## Au5Bi2Sb4(0001) slab (space group P-3m1)
r2SCAN+D4 results
work function Φ: 4.45 eV

## PbHf2SiO8 (space group I-42m)
HSE results
calculated lowest direct bandgap: 2.83 eV
calculated band gap including spin-orbit coupling: 2.77 eV

## WC-type hafnium monosulfide (space group P-6m2)
r2SCAN+rVV10 results
volume per atom: 17.0 Å^3/atom

## LiTiO(AsO4) (space group P21/c)
r2SCAN+rVV10 results
formation energy from the elements: -2.36 eV atom⁻¹